formula & case & theory & remark & result \\
\hline
otherwise Cl-covered Si(001)-2×1 & reaction H2Se(g) → SeH* + H* (dissociative adsorption) at the two atoms of one dimer (bare Si and bare Si), 2.36 nm² cell & rev-vdW-DF2//r2SCAN+rVV10 & not checked against measurements & E$_{ads}$ of the unreacted molecule (negative = bound) -1.18 eV; E(product) − E(separated reactants) -2.67 eV \\
β-ZrF$_4$ (-111) facet & ligand transfer F* + Hacac → acac* + HF, which hands acac to a top Zr atom (originally bonded to 6 F), periodic surface cell, 1.80 nm² in area & ωB97M-V//r2SCAN+rVV10 & not checked against measurements & adsorption energy E$_{ads}$ prior to reaction, with negative values for exothermic adsorption -1.61 eV; overall reaction energy, separated reactants to separated products -0.48 eV; reaction energy from the separated reactants to the adsorbed products, before desorption -0.66 eV; E$_{des}$(product) 0.18 eV \\
4H-SiC(0001), with one OH on each top Si atom & etch step (*C)3Si(OH) + HF(g) → (*C)3SiF + H2O(g) (HF replacing OH), 0.98 nm² cell & HSE06-D3(BJ)//r2SCAN+rVV10 & not checked against measurements; on the hexagonally stacked one of this polytype's two terraces & adsorption energy ΔE$_{ads}$ of the unreacted species (more negative = more strongly bound) -0.48 eV; overall reaction energy (isolated reactants to isolated products) -0.10 eV; reaction energy from separated reactants to adsorbed products -0.56 eV; E$_{des}$ of the gaseous product 0.45 eV \\
hydroxylated monoclinic-phase HfO$_2$ (-111), OH site density 2.3 per nm² terminal plus 2.3 per nm² bridging & reaction O-H* + HfCp(NMe2)3 → O-Hf(C5H5)(NMe2)2* + HNMe2 (first ligand exchange), slab model with a 1.31 nm² lateral cell & r2SCAN+rVV10 & not checked against measurements & E$_{ads}$ of the unreacted molecule (negative = bound) -1.33 eV; reaction energy from separated reactants to separated products, best site found -3.12 eV \\
clean Si(001)-2×1 & reaction SbH3(g) → SbH2* + H* (dissociative adsorption; SbH2 goes to the Ge atom and H to the Si atom) at neighbouring atoms of two dimers in one row (bare Si and bare Ge), 2.36 nm² cell & HSE06-D3(BJ)//r2SCAN+rVV10 & not checked against measurements; the adsorbed state is at another site & E$_{ads}$ of the unreacted molecule (negative = bound) -1.24 eV \\
hydrogen-passivated (2×1) reconstruction of the germanium (001) surface, outside the reaction site & reaction SiCl2(g) → SiCl2* (addition to dangling bonds; the Si atom bridges the two sites) at the two atoms of one dimer (bare Ge and bare Ge), slab model with a 2.56 nm² lateral cell & HSE06-D3(BJ)//r2SCAN+rVV10 with a ωB97M-V cluster correction & not checked against measurements; one of the step's bonds has already formed & E$_{ads}$ of the unreacted molecule (negative = bound) -1.25 eV \\
GaN(0001), with three F for every four top Ga atoms & etch step *GaF + HF(g) → *GaF-F + H (on 1 N) (HF splitting its H-F bond), initial d(N–Ga) = 1.95, 1.95, 1.95, 1.97 Å at one N site, 1.05 nm² supercell & ωB97M-V//r2SCAN+rVV10 & not checked against measurements; the polar slab has an unscreened field & adsorption energy E$_{ads}$ prior to reaction, with negative values for exothermic adsorption -1.18 eV; energy of the product relative to the separated reactants -0.53 eV \\
OH-terminated amorphous SiO$_2$ (4.1 OH nm⁻²) & reaction O-H* + SiHCl3 → O-SiCl3* + H2 (first ligand exchange), simulation box cross-sectional area: 1.45 nm2 & r2SCAN+rVV10 & not checked against measurements; one patch of a glass that a learned potential made & binding energy of the reactant to the surface (negative if bound) -0.63 eV; overall reaction energy ΔE (isolated reactants → isolated products) -1.15 eV; overall reaction energy at the most favourable site found (isolated reactants → isolated products) -1.40 eV; reaction energy from isolated reactants to adsorbed products (before desorption) -1.20 eV; ΔE$_{des}$ (gaseous product) 0.05 eV \\